Formula & Symmetry & System & Functional & Remark & Result \\
\hline
zinc blende ZnO with Sr on 16.7% of the cation sites & - & stress-free, one quasi-random Zn40Sr8O48 cell & r²SCAN & not checked against measurements & lattice parameter a 4.692 Å \\
Σ = 5 (210) symmetric tilt boundary about [001] in fcc copper decorated with substitutional antimony & - & Sb at one atom per 0.14 nm² of GB, loading along the GB normal at 0 K, no Poisson relaxation, 30-site bicrystal cell, narrowest dimension 3.6 Å, GB separation 12 Å, strain from clean bicrystal length L_0, σ > 0 in tension & RPBE & - & normal stress σ at a strain of 18% 10.6 GPa; normal stress σ at a strain of 19.5% 11.1 GPa \\
tin–platinum neutral-atom pair in isolation & - & lowest-energy state found, separate α and β spatial orbitals & scalar-relativistic ωB97M-V & unlike r2SCAN's & N_α − N_β at R = 0.6 Å 2 \\
InGaZnO₄ (amorphous) & - & O atom (neighbours Ga at 1.86 Å (which has 4 O), Zn at 2.03 Å (5 O), Zn at 2.05 Å (4 O), In at 2.21 Å (5 O); 2.35 Å from the defect) at interstitial H (charge -1; as H on metal; nearest metals Zn at 1.7 Å, In at 1.8 Å, Zn at 2.8 Å, In at 2.8 Å and Ga at 2.9 Å) & LAK ΔSCF on r²SCAN geometries & not checked against measurements; a learned potential made the glass; usually not the lowest form at this charge; without the cell's charged background, about 0.2 eV higher per unit of positive charge & core-electron binding energy shift ΔCEBE of O 1s from the O mean in the defect-free film 0.17 eV \\
adlayer of Me-amd on Ni/Si-terminated NiSi(010) (axes b < a < c) & - & 1.73 nm² cell, Me-amd: N,N'-dimethylacetamidinate & optB88-vdW//rev-vdW-DF2 & not checked against measurements; a forced packing, past saturation & mean formation energy per adsorbate at 4.0 per nm², referenced to CH₄(g), NH₃(g) and H₂(g) 3.16 eV \\
gas-phase reaction Ru(PhEt)(C4H6) → Ru(C4H6) + PhEt & - & C4H6: butadiene, PhEt: ethylbenzene & a collision-limit estimate on r²SCAN-D4//PBE0-D3(BJ) & not checked against measurements & log₁₀ of the upper-bound high-pressure-limit rate coefficient in s⁻¹ at 200 °C -14.0; log₁₀ of the upper-bound high-pressure-limit rate coefficient in s⁻¹ at 300 °C -8.1; log₁₀ of the upper-bound high-pressure-limit rate coefficient in s⁻¹ at 400 °C -3.9 \\
a Ge vacancy near the interface of pseudomorphic Si0.75Ge0.25 on Si(001) & - & 7.6 Å into the Si0.75Ge0.25 from interface 1, at a site bonded to 2 Ge + 2 Si & HSE & one site in one model; this method missed its lab check & thermodynamic charge transition level ε(0/-1) referenced to the Si₀.₇₅Ge₀.₂₅ valence band maximum 0.47 eV; E_C − E_t (0/-1, Si₀.₇₅Ge₀.₂₅) 0.44 eV; trap energy E_T − E_V for the 0/-1 transition, referenced to the Si valence band 0.73 eV; trap level depth E_c − E_t for the 0/-1 transition, relative to E_c of silicon 0.40 eV \\
amorphous mixed oxide of indium, gallium and zinc in the atomic proportions 1:3:2 & - & In atom (with a share of the trapped electrons; neighbours O at 2.14, 2.20 and 2.23 Å; nearest metal Ga at 2.60 Å; 2.33 Å from the defect) at an O vacancy holding one H (charge -1; as H on metal; the missing O was bonded to 1 In, 1 Ga and 1 Zn; nearest metals Zn at 1.8 Å, In at 2.3 Å, Ga at 2.8 Å, Zn at 3.2 Å and Ga at 3.5 Å) & r²SCAN ΔSCF & not checked against measurements; a learned potential made the glass; metals trap two of the electrons, and in HSE06 such forms are almost never as stable as charge +1; includes a lasting rearrangement of the glass; without the cell's charged background, about 0.2 eV higher per unit of positive charge & core-electron binding energy shift ΔCEBE of In 3d from the In mean in the defect-free film -0.18 eV \\
the aqueous equilibrium [Zr(OH)3(H2O)3]⁺ ⇌ [Zr(OH)4(H2O)2] + H⁺ & - & - & DLPNO-CCSD(T)/CBS//B3LYP-D4 plus ωB97M-V/SMD solvation with no outer waters and a literature proton hydration energy & the same calculation in ωB97M-V/SMD missed its lab check; the method's mean absolute error on like measurements is 4.4 log units & dissociation constant (pKa, 25 °C) 5.1 \\
amorphous SiO₂ terminated with free OH groups at 1.4 per nm² & - & etch step (*O)3Si(OH) + HF(g) + H2O(g) → (*O)3SiF + H2O(g) + H2O(g) (HF replacing OH, with H2O as the proton's relay), Si site, reactant r(Si-O) = 1.62, 1.64, 1.64, 1.66 Å, rupture of the 1.62 Å bond, A_cell = 1.45 nm² & HSE06-D3(BJ)//r²SCAN+rVV10 & not checked against measurements; a lower adsorbed state, with the proton already passed, may exist; one patch of a glass that a learned potential made; one site of one small amorphous model; the surface is metastable, as it has a lower form & total adsorption energy of the two co-adsorbed reactants (negative for exothermic adsorption) -0.99 eV \\
OH- and NH-terminated β-Si₃N₄(0001) (6.0 OH/nm², 6.0 NH/nm²) & - & inhibitor layer of (dimethylamino)trimethylsilane (bound by SiMe3(NMe2) + H* → SiC3H9* + C2H7N), 1.50 nm² supercell & rev-vdW-DF2//r²SCAN+rVV10 & r2SCAN+rVV10 missed its lab check on layers' densities and losses; the slab has a lower form & number of molecules per unit area at saturation (until sites run out or further molecules gain over 0.5 eV less than the first) 2.0 molecules per nm² \\
MoO₂Cl₂(ads) → MoO₂Cl(ads) + Cl(ads) on MoSi₂(112) (tetragonal, Si termination, O precoverage 7.3 nm⁻²) & - & surface cell area 1.24 nm² & RPBE//rev-vdW-DF2 & the layer has a lower arrangement that the search missed; the surface itself rearranges; may include a further rebuilding of the surface & energy of the activated complex relative to the reactant in the gas phase -1.32 eV \\
amorphous In-Ga mixed oxide with a molar In-to-Ga ratio of 1:2 & - & O atom (neighbours Ga at 1.81 Å (which has 4 O), Ga at 1.90 Å (6 O), In at 2.02 Å (5 O); 2.5 Å from the defect) at an O vacancy holding one H (charge +1; as H on metal; the missing O was bonded to 2 In and 2 Ga; nearest metals Ga at 1.8 Å, Ga at 2.2 Å, In at 2.3 Å, In at 2.7 Å and Ga at 3.5 Å) & r²SCAN ΔSCF & not checked against measurements; a learned potential made the glass; includes a lasting rearrangement of the glass; without the cell's charged background, about 0.2 eV higher per unit of positive charge & core-electron binding energy shift ΔCEBE of O 1s from the O mean in the defect-free film -0.07 eV \\
wurtzite Al0.67Sc0.33N with La on 16.7% of the cation sites & - & (0001) film at +3% biaxial strain, one quasi-random Al24Sc16La8N48 cell, uniform polarization reversal through the layered hexagonal structure & r²SCAN & not checked against measurements & activation barrier for ferroelectric switching 149.9 meV per formula unit; energy of the switched state relative to the initial state, with the dopant sites unchanged 11.1 meV per formula unit; half the switched polarization along c 78.2 μC/cm² \\
gas-phase dissociation InMeF → InMe + F & - & - & CCSD(T)//ωB97X-D3(BJ) & not checked against measurements & bond dissociation energy (BDE) at 0 K 3.61 eV \\
perovskite compound SrTiO₃ & - & (001) film clamped to the lattice of SrRuO3, space group Cc, pseudocubic axes a ≤ b, single domain at 0 K and fixed strain & GGA-PBEsol & the same calculation in r2SCAN+rVV10 missed its lab check; functionals disagree on how polar it is; seems to include a switch that may be irreversible; the cell is polar, so this may be a frozen ferroelectric's response; its symmetry isn't settled; omits the quantum motion that keeps real SrTiO3 non-polar & large-signal ε_r (E ⊥ film plane, ±1 MV/cm) 237; induced out-of-plane polarisation at a field of 1 MV/cm, in the stiffer sense 10.99 μC/cm²; stored energy density at an out-of-plane field of 1 MV/cm in the stiffer direction 4.49 J/cm³ \\
Ruddlesden-Popper Sr₂TiO₄ with 2 Ti replaced by Zr per 4 formula units & - & most stable of the configurations tested, unstressed P21/c structure & r²SCAN+rVV10 & not checked against measurements & ⟨Sr–X⟩ bond length 2.672 Å; minimum first-shell bond length R_min of Sr 2.400 Å; Sr effective coordination number 7.8; maximum deviation of strontium from its ideal crystallographic position 0.09 Å; ⟨Zr–X⟩ bond length 2.072 Å; minimum first-shell bond length R_min of Zr 2.058 Å \\
gas-phase reaction TiH(NMe2)3 → Ti(NMe2)2 + HNMe2 & - & - & CCSD(T)//PBE0-D3(BJ) & not checked against measurements & ΔH_298K for the reaction 275.6 kJ mol⁻¹ \\
gas-phase EI fragmentation pathway HfHF₂ + e⁻ → HfHF + F⁺ + 2e⁻ & - & - & r²SCAN-D4//ωB97X-D3(BJ) & not checked against measurements & thermochemical threshold at 0 K 24.70 eV \\
fluorinated monoclinic HfO2(-111), with 18.3 F per nm² & - & ligand transfer F* + SOCl2 → Cl* + SOFCl, which hands Cl to a top Hf atom (originally bonded to 5 F and 3 O), 1.31 nm² cell & transition-state theory on RPBE//r²SCAN+rVV10 & r2SCAN+rVV10 missed its lab check on barriers; a higher saddle may lie on the way; other bonds change too; the barrier may be largely the molecule's release from another site; the products lie above the transition state; the starting site has a lower form; the surface is metastable, as it has a lower form & common logarithm of the reaction frequency per free site in s⁻¹ at 150 °C, gas supplied at 1 Torr -11.4; common logarithm of the reaction frequency per free site in s⁻¹ at 250 °C, gas supplied at 1 Torr -9.0; common logarithm of the reaction frequency per free site in s⁻¹ at 350 °C, gas supplied at 1 Torr -7.4 \\
Ti(OMe)4 adsorbed on TiN(111), with a full layer of NH in the places of the next N & - & coverage 1.08 per nm², intact & vdW-DF2 & not checked against measurements; an idealized termination; counts from the monomer, though the vapour can be largely dimers & adsorption energy (negative if bound) -0.65 eV \\
amorphous Ga2O3 & - & Ga atom (with a share of the trapped electrons; neighbours O at 1.87 and 1.91 Å; H at 1.66 Å; nearest metal Ga at 2.41 Å; 1.66 Å from the defect) at an O vacancy holding one H (charge -1; as H on metal; the missing O was bonded to 4 Ga; nearest metals Ga at 1.9 Å, Ga at 2.1 Å, Ga at 2.2 Å, Ga at 2.3 Å and Ga at 3.2 Å) & HSE06 ΔSCF on r²SCAN geometries & not checked against measurements; a learned potential made the glass; metals trap two of the electrons, and in HSE06 such forms are almost never as stable as charge +1; without the cell's charged background, about 0.2 eV higher per unit of positive charge & core-electron binding energy shift ΔCEBE of Ga 2p from the Ga mean in the defect-free film -0.45 eV \\
gaseous TaCl3(NH2) & - & name: amidotrichlorotantalum & ωB97M-V//ωB97X-D3(BJ) & not checked against measurements & IE_v 7.23 eV; adiabatic ionization energy 6.80 eV; vertical electron affinity (VEA) 0.75 eV \\
gas-phase reaction GaH2(OEt) → GaH(OEt) + H & - & - & a collision-limit estimate on ωB97M-V//PBE0-D3(BJ) & not checked against measurements & log₁₀ of the upper-bound high-pressure-limit rate coefficient in s⁻¹ at 200 °C -19.8; log₁₀ of the upper-bound high-pressure-limit rate coefficient in s⁻¹ at 300 °C -13.4; log₁₀ of the upper-bound high-pressure-limit rate coefficient in s⁻¹ at 400 °C -8.9 \\
amorphous Ga-Zn mixed oxide with a molar Ga-to-Zn ratio of 1:5 & - & Ga atom (bonded to 4 O at 1.83 to 1.90 Å) (the higher in coupling of 2 such), defect-free, melt-quenched sample 2 & r²SCAN & such values missed their lab check; a learned potential made the glass & ⁷¹Ga quadrupole coupling C_Q (eQV_zz/h) 10.4 MHz; quadrupolar asymmetry parameter η_Q 0.22 \\
Al₂Ti & Cmmm & exchange of a host Ti atom with a neighboring Ti vacancy, 3.92 Å hop, jump vector (1, 0, 0) in fractional coordinates, a < b & GGA-PBEsol & not checked against measurements & activation barrier for the jump 5.11 eV \\
Yb-substituted wurtzite AlN (4.17% cation-site substitution) & - & zero stress, single Al₄₆Yb₂N₄₈ SQS, homogeneous polarization switching via the nonpolar h-BN-like phase & r²SCAN+rVV10 & - & average relative displacement of anions and cations on polarization reversal 1.174 Å; average effective charge carried by an anion during switching -2.97 e \\
Al in place of one Pt atom 4.6 Å below the Pt(111) surface & - & - & BEEF-vdW on rescaled rev-vdW-DF2 geometries & the same calculation in rev-vdW-DF2 missed its lab check on pure metals & substitution energy E_sub (Al on the Pt site, elemental solid reference states) -2.79 eV \\
decomposition RhI* ⟶ Rh* + I* over Al/Rh-terminated RhAl(110) & - & - & harmonic transition-state theory on optB88-vdW//rev-vdW-DF2 & the same calculation in rev-vdW-DF2 missed its lab check on barriers & log10 of the forward rate constant in s⁻¹ at 200 °C 8.9; log10 of the forward rate constant in s⁻¹ at 300 °C 9.5; log10 of the forward rate constant in s⁻¹ at 400 °C 10.0; log10 of the reverse rate constant in s⁻¹ at 300 °C, per site at unit coverages 10.3 \\
MeCHO adsorbed on bare Co(0001) & - & coverage 1.19 per nm², intact & vdW-DF2 & the same calculation in r2SCAN+rVV10 missed its lab check & adsorption energy (negative if bound) -0.38 eV \\
In4AsP3 & P-43m & interstitial Mg, an ordered alloy & DD-RSH-CAM + a hydrogenic model with r²SCAN's band mass & a lower state may be missing; this method missed its lab check & charge-state transition level (2+/+) referenced to the VBM 1.15 eV; charge-state transition level (2+/+) under the CBM 0.03 eV; charge-state transition level (+/0) referenced to the VBM 1.18 eV; charge-state transition level (+/0) under the CBM 0.00 eV \\
hydroxylated m-ZrO₂(-111) slab carrying 4.5 bridging OH per nm² & - & bis(cyclopentadienyl)dihydridomolybdenum adsorbed, 1.33 nm² supercell & rev-vdW-DF2//r²SCAN+rVV10 & not checked against measurements; includes a rearrangement of the surface & ΔE_ads for the molecularly adsorbed state (negative = stable) -0.85 eV \\